Computed values

formula  case  method  remark  result
non-crystalline In-Zn oxide of metal composition In:Zn = 2:1  In atom (bonded to 5 O; to 4 O without the defect; 2.59 Å from the defect) at an O vacancy holding two H (charge +2; as one H on metal and a hydroxyl; the missing O was bonded to 2 In and 2 Zn; nearest metals Zn at 2.2 Å, In at 2.2 Å, Zn at 2.3 Å, In at 2.6 Å and In at 2.9 Å)  LAK on r²SCAN geometries  such values missed their lab check, which had only other elements; a learned potential made the glass; includes a lasting rearrangement of the glass  quadrupole coupling C_Q of ¹¹⁵In -281 MHz
amorphous In-Ga-Zn oxide (In:Ga:Zn = 3:2:1)  In atom (bonded to 5 O; 3.36 Å from the defect) at an O vacancy holding two H (charge 0; as two H on metals; the missing O was bonded to 1 In, 1 Ga and 1 Zn; nearest metals Ga at 1.8 Å, Zn at 1.9 Å, In at 2.2 Å, Ga at 3.2 Å and Ga at 3.5 Å)  HSE06 on r²SCAN geometries  such values missed their lab check, which had only other elements; a learned potential made the glass; the sign means little, as η is near 1  quadrupole coupling C_Q of ¹¹⁵In -84 MHz
non-crystalline In-Zn oxide of metal composition In:Zn = 5:1  In atom (with a share of the trapped electrons; neighbours O at 2.19, 2.21, 2.22, 2.49 and 2.55 Å; nearest metal In at 2.81 Å; 3.54 Å from the defect) at interstitial H (charge -1; as a hydroxyl; nearest metals Zn at 2.4 Å, In at 2.6 Å, In at 2.9 Å, In at 3.0 Å and In at 3.0 Å)  r²SCAN  such values missed their lab check, which had only other elements; a learned potential made the glass; the structure isn't a minimum in HSE06; it may ionize in a larger cell; metals trap two of the electrons, and in HSE06 such forms are almost never as stable as charge +1; includes a lasting rearrangement of the glass  quadrupole coupling C_Q of ¹¹⁵In -286 MHz; field-gradient asymmetry η 0.46
non-crystalline In-Ga oxide of metal composition In:Ga = 2:1  In atom (with a share of the trapped electrons; neighbours O at 2.09, 2.14, 2.22 and 2.40 Å; nearest metal In at 2.76 Å; 2.55 Å from the defect) at interstitial H (charge -1; as a hydroxyl; nearest metals Ga at 2.5 Å, In at 2.5 Å, In at 2.9 Å, In at 2.9 Å and Ga at 2.9 Å)  r²SCAN  such values missed their lab check, which had only other elements; a learned potential made the glass; metals trap two of the electrons, and in HSE06 such forms are almost never as stable as charge +1; includes a lasting rearrangement of the glass  quadrupole coupling C_Q of ¹¹⁵In 345 MHz; field-gradient asymmetry η 0.60
non-crystalline In-Ga oxide of metal composition In:Ga = 3:1  In atom (neighbours O at 2.10, 2.10, 2.21, 2.27 and 2.50 Å; H at 1.84 Å; nearest metal Ga at 3.10 Å; 1.84 Å from the defect) at interstitial H (charge -1; as H on metal; nearest metals In at 1.8 Å, In at 2.3 Å, Ga at 2.4 Å, Ga at 2.6 Å and Ga at 2.9 Å)  LAK on r²SCAN geometries  such values missed their lab check, which had only other elements; a learned potential made the glass; it may ionize in a larger cell; usually not the lowest form at this charge; the sign means little, as η is near 1  quadrupole coupling C_Q of ¹¹⁵In -272 MHz; field-gradient asymmetry η 0.91
amorphous In₂O₃  In atom (bonded to 5 O at 2.05 to 2.21 Å), sample 5, generated by quenching, no defect introduced  LAK on r²SCAN geometries  such values missed their lab check, which had only other elements; a learned potential made the glass; the sign means little, as η is near 1  quadrupole coupling C_Q of ¹¹⁵In 293 MHz
amorphous In-Ga-Zn oxide (In:Ga:Zn = 3:1:1)  In atom (bonded to 5 O and 1 H; to 6 O without the defect; 1.92 Å from the defect) at an O vacancy holding one H (charge -1; as H on metal; the missing O was bonded to 2 In and 2 Zn; nearest metals Zn at 1.9 Å, In at 2.2 Å, In at 2.3 Å, Zn at 2.3 Å and Zn at 3.0 Å)  r²SCAN  such values missed their lab check, which had only other elements; a learned potential made the glass; it may ionize in a larger cell; metals trap two of the electrons, and in HSE06 such forms are almost never as stable as charge +1; the sign means little, as η is near 1  quadrupole coupling C_Q of ¹¹⁵In 135 MHz; field-gradient asymmetry η 1
non-crystalline In-Ga oxide of metal composition In:Ga = 1:1  In atom (neighbours O at 2.03, 2.14, 2.17, 2.21 and 2.61 Å; H at 1.85 Å; nearest metal In at 3.20 Å; 1.85 Å from the defect) at an O vacancy holding two H (charge 0; as two H on metals; the missing O was bonded to 3 Ga; nearest metals Ga at 1.6 Å, Ga at 2.1 Å, Ga at 2.4 Å, In at 3.3 Å and Ga at 3.4 Å)  r²SCAN  such values missed their lab check, which had only other elements; a learned potential made the glass; includes a lasting rearrangement of the glass  quadrupole coupling C_Q of ¹¹⁵In -267 MHz; field-gradient asymmetry η 0.46
a-InGaZnO (In:Ga:Zn = 2:3:1)  In atom (bonded to 5 O at 2.08 to 2.31 Å), sample 8, generated by quenching, no defect introduced  r²SCAN with semicore states  such values missed their lab check, which had only other elements; a learned potential made the glass  quadrupole coupling C_Q of ¹¹⁵In -206 MHz